{"compound": "YAlCO", "space_group": "#166", "system": "neutral Al vacancy defect (Vac_Al), 32-atom cell", "method": "r2SCAN+D3(BJ)-ATM", "net spin moment of the cell [μB]": 1, "largest spin moment on one atom [μB]": 0.234}
{"compound": "TiSnPt2S8", "space_group": "P2/m", "method": "SOGGA", "calculated gap between filled and empty levels [eV]": 0.000}
{"compound": "LaPtGe3", "space_group": "#10", "system": "(100) face, 12.7 Å film", "method": "DFT-PBEsol", "density of states within about 0.2 eV of the Fermi level [states/eV per atom]": 0.447}
{"compound": "Zr2Co2Sn", "space_group": "Cmmm", "system": "(100) surface, 7.7 Å film", "method": "v2-sregTM", "density of states within about 0.2 eV of the Fermi level [states/eV per atom]": 0.770}
{"compound": "Nb4N5", "space_group": "#87", "method": "DFT-PBEsol", "density of states within about 0.2 eV of the Fermi level [states/eV per atom]": 0.208}
{"compound": "MnPtS4", "space_group": "P2/m", "method": "SCAN+rVV10", "hole mass (harmonic mean over directions) [m_e]": 1.105, "largest spin moment on one atom [μB]": 3.129}
{"compound": "Hf2MnIr", "space_group": "#225", "system": "Ni substitutional on Ir (Ni_Ir), 1 in 8", "method": "DFT-PBEsol", "remark": "doubtful", "net spin moment of the cell [μB]": 0.831, "largest spin moment on one atom [μB]": 0.321}
{"compound": "LaZnAl", "space_group": "C2/m", "system": "(110) surface, 11.8 Å film", "method": "DFT-PBEsol", "density of states within about 0.2 eV of the Fermi level [states/eV per atom]": 0.683}
{"compound": "RbNaCdSe2", "space_group": "#66", "method": "DFT-PBEsol", "hole mass (harmonic mean over directions) [m_e]": 0.486, "shear modulus (Hill average) [GPa]": 7.36, "Young's modulus (Hill average) [GPa]": 19.47, "highest zone-centre vibration of the computed cell [cm⁻¹]": 228.2, "Poisson's ratio (Hill average)": 0.323, "longitudinal speed of sound in a polycrystal [km/s]": 2.558}
{"compound": "TiRh6Al5", "space_group": "#65", "system": "(010) face, 19.0 Å film", "method": "DFT (LDA)", "work function [eV]": 5.2}
{"compound": "NbW3S2Se6", "space_group": "#44", "method": "DFT-r2SCAN", "density of states within about 0.4 eV of the Fermi level [states/eV per atom]": 0.325}
{"compound": "Y4Zn3Sn", "space_group": "#166", "method": "PET-OMAD-S (machine-learned potential)", "volume [Å³ per atom]": 23}
{"compound": "CaLa2SnO6", "space_group": "R-3", "method": "DFT-r2SCAN", "lattice constant a [Å]": 5.963, "lattice constant c [Å]": 14.17}
{"compound": "MgZn3SeTe3", "space_group": "#8", "method": "PET-OMAD-S (machine-learned potential)", "bulk modulus [GPa]": 47}
{"compound": "MgYAuCu", "system": "(110)-oriented film, about 7 Å thick, with Ag for the outermost Au", "method": "DFT-PBEsol", "work function [eV]": 3.4}
{"compound": "Sc3RuAl3Sn2", "space_group": "P-62m", "system": "(10-10) surface, 12.0 Å film", "method": "vdW-DF-cx", "remark": "doubtful: it includes the strain energy of another functional's geometry", "surface energy [J/m²]": 1.4}
{"compound": "NaO2Cl", "space_group": "#15", "system": "(110) face, 12.9 Å film", "method": "DFT (LDA)", "remark": "doubtful: it includes the strain energy of another functional's geometry", "surface energy [J/m²]": 0.2}
{"compound": "MgV2Cl6", "space_group": "#12", "system": "neutral Cl vacancy defect (Va_Cl) (next to 2 Mg and 1 V), 27-atom cell", "method": "r2SCAN+D3(BJ)", "remark": "not the ground state", "mean outward shift of the defect site's first shell of neighbours [Å]": -0.025, "largest shift of a host atom [Å]": 0.142}
{"compound": "SrY2F8", "space_group": "#5", "system": "(001) face, 10.3 Å film", "method": "HSE12", "calculated band gap [eV]": 9.1}
{"compound": "ordered BaSe0.25Te0.75", "space_group": "#47", "system": "neutral Ba vacancy defect (Vac_Ba) (site 1 of 3), 32-atom cell", "method": "WC", "remark": "doubtful: the moment doesn't fit the electron count, so bands are partly filled on this k-mesh", "calculated widest gap near the Fermi level [eV]": 2.194, "calculated gap between filled and empty levels [eV]": 0.000}
{"compound": "KCd2Zn2As3", "space_group": "#166", "system": "(11-20) face, 8.4 Å film", "method": "HSE12", "electron affinity [eV]": 3.1}
{"compound": "MgAc2O4", "space_group": "#139", "system": "neutral Mg vacancy defect (Vac_Mg), 35-atom cell, from the pure elements", "method": "MS2", "remark": "doubtful: it includes the strain energy of another functional's geometry", "formation energy [eV]": 8.2}
{"compound": "ScFeGe", "space_group": "#139", "method": "DFT-HSE06", "net magnetic moment [μB per atom]": 0.5}
{"compound": "Rh2In2Sn", "system": "(10-10)-oriented film, about 8 Å thick (on the ordered crystal's own axes), with Ga for the outermost In", "method": "DFT-HSE06", "calculated band gap [eV]": 0.0}
{"compound": "CrNi3", "space_group": "#123", "system": "neutral Cr on the Ni site (Cr_Ni) (next to 12 Ni), 36-atom cell", "method": "DFT-r2SCAN", "remark": "doubtful", "density of states within about 0.4 eV of the Fermi level [states/eV per atom]": 1.044, "spin polarisation near the Fermi level [%]": -21.19, "net spin moment of the cell [μB]": 14.94, "largest spin moment on one atom [μB]": 2.400}
{"compound": "SrAgAl2Si", "space_group": "Imm2", "system": "(100) surface, 4.2 Å film", "method": "DFT-PBEsol", "density of states within about 0.2 eV of the Fermi level [states/eV per atom]": 0.470}
{"compound": "WFe3", "space_group": "#221", "system": "(111) face, 6.2 Å film", "method": "DFT-r2SCAN", "density of states within about 0.2 eV of the Fermi level [states/eV per atom]": 1.243, "spin polarisation near the Fermi level [%]": -61.82, "largest spin moment on one atom [μB]": 2.247}
{"compound": "HfW2TiO8", "space_group": "#35", "system": "neutral O vacancy defect (Vac_O) (site 3 of 4), 24-atom cell", "method": "DFT-r2SCAN", "density of states within about 0.4 eV of the Fermi level [states/eV per atom]": 0.278}
{"compound": "NiAg2Zn5", "space_group": "#139", "method": "DFT-HSE06", "remark": "doubtful: it includes the strain energy of another functional's geometry", "formation energy [eV per atom]": -0.1}
{"compound": "Ti2CrCo", "space_group": "#123", "system": "(110) face, 6.3 Å film", "method": "DFT-r2SCAN", "remark": "doubtful", "density of states within about 0.2 eV of the Fermi level [states/eV per atom]": 0.902, "spin polarisation near the Fermi level [%]": -20.93, "largest spin moment on one atom [μB]": 3.150}
{"compound": "KH4F5", "space_group": "#15", "system": "Ra substitutional on K (Ra_K), 1 in 4", "method": "DFT-r2SCAN", "calculated widest gap near the Fermi level [eV]": 8.021, "calculated gap between filled and empty levels [eV]": 0.000}
{"compound": "SrMg2Sn2", "space_group": "P4/nmm", "system": "(100) surface, 9.5 Å film", "method": "MS-PBEl", "density of states within about 0.2 eV of the Fermi level [states/eV per atom]": 0.242}